DFT results

We ran DFT (PBEsol) on lutetium-doped AlN, rocksalt phase, doping level 50% of cation sites (σ = 0, single SQS configuration, Al₂₄Lu₂₄N₄₈) (remark: not checked against measurements) and found that its lattice constant a is 4.450 Å.
We ran r2SCAN meta-GGA on an O atom (bonded to 2 In, 1 Ga and 1 Zn; 2.31 Å from the defect) at an O vacancy (charge +2; the missing O was bonded to 2 In, 1 Ga and 1 Zn; nearest metals Zn at 1.9 Å, Ga at 2.0 Å, In at 2.3 Å, In at 3.1 Å and In at 3.6 Å) in amorphous InGaZnO4 of low density (5.24 g/cm³) (remark: not checked against measurements; a learned potential made the glass; includes a lasting rearrangement of the glass; without the cell's charged background, about 0.2 eV higher per unit of positive charge; with the core hole its sign may differ) and found that its initial-state O 1s binding-energy shift (relative to its element's mean in the defect-free film) is 0.59 eV and its initial-state O 1s binding-energy shift (relative to the same atom without the defect) is 0.32 eV.
When MoF6 adsorbed on bare Ru(0001) (coverage 0.99 per nm², reacted: split into MoF5 (on Ru) and F (on Ru), 1 Mo-F bond opened) is calculated with r2SCAN+rVV10 (remark: this method missed its lab check; other products may be lower), the reactive adsorption energy from the gas (negative if exothermic) is -2.74 eV.
We ran transition-state theory on ωB97M-V//r2SCAN+rVV10 on the reaction SnH4(g) + H* → SnH3* + H2(g) (exchange with a surface group; the molecule's Sn atom gives one of its own H atoms to the leaving group, and takes the surface's) at a surface Si atom on H-covered Si(110) (1.25 nm² cell) (remark: not checked against measurements) and found that its log10 of the rate of crossing the barrier in s⁻¹ (from the gas at 1 Torr, per free site, 400 °C) is -10.7, its log10 of the rate of crossing the barrier in s⁻¹ (from the gas at 1 Torr, per free site, 600 °C) is -7.1, its log10 of the rate of crossing the barrier in s⁻¹ (from the gas at 1 Torr, per free site, 800 °C) is -4.8, its log10 of the rate of crossing the barrier in s⁻¹ (from the gas at 1 Torr, per free site, 1000 °C) is -3.3 and its log10 of the rate constant of crossing the barrier in s⁻¹ (from the adsorbed state, 400 °C) is -2.9.
When the reaction Mo(NMe2)4 → Mo(NMe2)3* + NMe2* (with one of the surface's OH pulled off it and onto the Mo in the product's settled form, so that the unit has no bond to the surface; Mo(NMe2)4 = tetrakis(dimethylamido)molybdenum) on non-crystalline Al₂O₃ with 7.2 surface OH groups per square nanometer (1.11 nm² supercell) is calculated with optB88-vdW//r2SCAN+rVV10 (remark: not checked against measurements; a product has no bond to the surface, and might desorb; one patch of a glass that a learned potential made; other bonds change too; the slab has a lower form), the reaction energy (from the separated reactants to the adsorbed products, with the surface annealed) is -0.78 eV.
We ran ωB97M-V//ωB97X-D3(BJ) on the gas-phase dissociative electron attachment e⁻ + SiF2(NHtBu) → SiF(NHtBu) + F⁻ (remark: not checked against measurements) and found that its thermochemical threshold energy at 0 K is 1.03 eV.
We ran scalar-relativistic PBE0 on the isolated neutral Cl–Lu diatomic system (ΔE = E_pair − ΣE_atom, lowest electronic state identified) (remark: not checked against measurements) and found that its interaction energy (0.7 Å apart) is 524.9 eV, its interaction energy (0.8 Å apart) is 323.5 eV, its interaction energy (0.9 Å apart) is 201.9 eV, its interaction energy (1 Å apart) is 127.5 eV, its interaction energy (1.1 Å apart) is 82.52 eV and its interaction energy (1.2 Å apart) is 54.45 eV.
When a Taᵢ center in InP is calculated with DD-RSH-CAM (remark: a lower state may be missing; spin-orbit coupling matters here, and is left out; less sure for a partly filled d or f shell; this method missed its lab check), the transition level above valence band (+2/+1) is 1.37 eV and the transition level below conduction band (+2/+1) is 0.08 eV.
When polar orthorhombic (Pca21) Hf₀.₅Zr₀.₅O₂ with Mg on 3.12% of the cation sites and compensating vacancies on 1.56% of the O sites (epitaxial constraint: polar phase (111), biaxial strain -1%, orientation of lowest energy for this phase, 1 SQS, Zr₁₆Hf₁₅MgO₆₃) is calculated with r2SCAN+rVV10 (remark: not checked against measurements), the shortest edge of the pseudocubic cell is 5.028 Å, the middle edge of the pseudocubic cell is 5.056 Å and the longest edge of the pseudocubic cell is 5.219 Å.
When a stepped Cu(100) surface with a single Al adatom at a close-packed step is calculated with RPBE (remark: the same calculation in r2SCAN+rVV10 missed its lab check on metal adatoms), the adsorption energy at the step's foot, from the free atom (negative if bound) is -3.413 eV.
We ran scalar-relativistic r2SCAN on an isolated pair of neutral Fe and Lu atoms (lowest electronic state found, spin-unrestricted) and found that its expectation value of S² (1.3 Å apart) is 0.76, its expectation value of S² (1.4 Å apart) is 0.76, its expectation value of S² (1.5 Å apart) is 0.76, its expectation value of S² (1.6 Å apart) is 0.77, its expectation value of S² (1.8 Å apart) is 1.03 and its expectation value of S² (2 Å apart) is 1.25.
When a surface O atom (bonded to H and 2 La, and to Zr of the adsorbate; donating an H bond to O; 0.1 Å above the adsorbate-free surface's top heavy atom) beside the adsorbed product of the step O-H* + ZrCp(NMe2)3 → O-Zr(C5H5)(NMe2)2* + HNMe2 on hydroxyl-covered hexagonal La₂O₃(0001) bearing 10.0 OH groups per square nanometer (adsorbed at a surface density of 0.83 × 10¹⁴ per cm²) is calculated with r2SCAN ΔSCF on r2SCAN+rVV10 geometries (remark: its lab check passed, but had no case like this; one of several forms of this termination; the surface is metastable, as it has a lower form; the product may have lower forms; a little less sure, as it converged slowly), the core-level O 1s binding energy (from the vacuum level of the adsorbate-free surface, calibrated to one measured line) is 534.59 eV.
When the etch step (*O)3Si(NH2) + HF(g) + H2O(g) → (*O)3SiF + H2O(g) + NH3(g) (HF replacing NH2, with H2O as the proton's relay) on α-cristobalite SiO₂(101) surface with 4.9 single silanols/nm² (1.63 nm² surface cell) is calculated with r2SCAN+rVV10, the change in the cell's outward dipole (after the step, with any gaseous product gone, from the surface before the step) is -0.16 e Å.
We ran HSE06 on r2SCAN+rVV10 geometries on an antiparallel bilayer of PtSe2 in AbC AcB stacking (sites lettered from the bottom, anions in capitals, in an applied vertical field D/ε0, positive upward, atoms held fixed, steps are vacuum above minus below, without the applied field's own drop) (remark: not checked against measurements) and found that its electrostatic potential step at -2 V/nm is -1889.7 mV, its electrostatic potential step at 0 V/nm is 85.2 mV and its electrostatic potential step at 2 V/nm is 2059.8 mV.
We ran ωB97M-V//ωB97X-D3(BJ) on gaseous SiCpF (name: (cyclopentadienyl)fluorosilicon) (remark: not checked against measurements; the ion is at best metastable) and found that its adiabatic electron affinity (the anion is rearranged) is -0.02 eV and its anion vertical detachment energy (the anion is rearranged) is 0.77 eV.
When a Ru_Ga center in GaN (net magnetization 0 μB (q = +1), 1 μB (q = 0)) is calculated with DD-r2SCAN (remark: from an extrapolated curve; such barriers missed their lab check, and real ones can be far lower), the classical capture barrier from the configuration-coordinate curves (electron capture at charge +1) is 0.08 eV.
We ran B3LYP-D4/C-PCM with no outer waters on aqueous [NbO(C2H6O7P2)(OH)(H2O)2] (distorted octahedral, singlet, ligand bound by 2 phosphoryl O, protonated at alcohol O and phosphoryl O ×2; ligand, in any protonation state: 1-hydroxyethane-1,1-diphosphonate) and found that its O-H bond length of the most positive H is 0.973 Å, its zero-point energy is 458.0 kJ/mol and its coordination number of Nb is 6.
We ran HSE06 on r2SCAN geometries on an O atom (bonded to 1 In and 2 Ga; 3.17 Å from the defect) at interstitial H (charge +1; as a hydroxyl; nearest metals Zn at 2.5 Å, In at 2.7 Å, Zn at 2.8 Å, Ga at 3.0 Å and Zn at 3.0 Å) in amorphous indium gallium zinc oxide with an atomic ratio of In:Ga:Zn = 1:3:2 (remark: such values missed their lab check; a learned potential made the glass) and found that its quadrupole coupling C_Q of ¹⁷O is 5.31 MHz.
When gaseous Mo(C4H6)(CO)3 (name: (butadiene)tricarbonylmolybdenum) is calculated with ωB97X-D3(BJ), the shortest Mo-C distance (center to ligand) is 1.924 Å, the longest Mo-C distance (center to ligand) is 2.275 Å, the smallest C-Mo-C angle is 87 degrees, the largest C-Mo-C angle is 91 degrees, the smallest C-Mo-C4H6 angle is 104 degrees and the largest C-Mo-C4H6 angle is 134 degrees.
When PF₃ adsorbed on Mo(110) with an O precoverage of 6.8 nm⁻² (surface cell area 1.75 nm²) is calculated with rev-vdW-DF2, the net Bader charge on the adsorbate is -0.25 e, the work function change on adsorption is 0.16 eV and the highest harmonic wavenumber of the adsorbate is 800 cm-1.
When a Tiᵢ center in 4H-SiC (polytype 4H, defect charge +1, total spin 3/2, point group close to C3v) is calculated with PBEsol on HSE06 geometries, the net spin on all the C atoms is 0.84 electrons, the net spin on all the Si atoms is 0.85 electrons and the net spin on all the Ti atoms is 1.31 electrons.
We ran LAK on r2SCAN+rVV10 geometries on N-doped 2H-WSe₂ (P63/mmc) with 1.56% of Se sites substituted (5.0×10²⁰ cm⁻³) (bulk layered material, ordered neutral dopants, lattice constants fixed at pristine r2SCAN+rVV10 values, SOC neglected) (remark: not checked against measurements; its carriers are neither clearly free nor bound; the valence band edge is ill-defined) and found that its calculated mean energy of the minority-spin impurity band in the gap (above the valence band edge) is 0.15 eV, its calculated bottom of the minority-spin impurity band in the gap (above the valence band edge) is 0.09 eV, its calculated top of the minority-spin impurity band in the gap (above the valence band edge) is 0.25 eV, its filling of the minority-spin impurity band in the gap is 6 %, its share on N of the minority-spin impurity band in the gap is 12 % and its share on N's neighbors of the minority-spin impurity band in the gap is 14 %.
When gaseous MoCl3I (name: trichloroiodomolybdenum) is calculated with ωB97M-V//ωB97X-D3(BJ) (remark: not checked against measurements), the adiabatic ionization energy is 8.70 eV and the adiabatic electron affinity is 3.03 eV.
We ran HSE06 hybrid DFT on a Re_Hf center in m-HfO₂ (overall spin moment 3 μB when the defect charge is -2, 2 μB when it is -3, metastable arrangement when it is -3) (remark: one charge is never the lowest (negative U); the spin is unsure; such values missed their lab check) and found that its relaxation energy (charge -2, from the geometry of charge -3) is 0.99 eV, its Huang Rhys factor (charge -2, from the geometry of charge -3) is 35, its effective phonon energy (charge -2, along the -2/-3 configuration coordinate) is 22 meV, its relaxation energy (charge -3, from the geometry of charge -2) is 0.80 eV, its Huang Rhys factor (charge -3, from the geometry of charge -2) is 30 and its effective phonon energy (charge -3, along the -2/-3 configuration coordinate) is 19 meV.